(-111)-oriented monoclinic HfO2 with a hydroxylated surface holding 2.3 terminal OH, 2.3 bridged OH and 2.3 H2O per square nanometre, surface Hf atom (bonded to 7 O; 2.0 Å below the adsorbate-free surface's top heavy atom) beside intact adsorbed Hf(NEtMe)4, coverage 0.76 per nm²
functional: r²SCAN+rVV10
remark: at best metastable, as a reacted form is lower; a bond of the surface opens
shortest Hf–O bond length: 2.05 Å
d_max(Hf–O): 2.30 Å